Calculated properties

crystal & symmetry & theory & enthalpy of mixing ΔH$_{mix}$ from the Immm end members Co$_{2}$Cu$_{3}$ and Ni$_{2}$Cu$_{3}$ [meV per atom] \\
\hline
CoNiCu$_{3}$ & #44 & EAM (force field) & 0.249 \\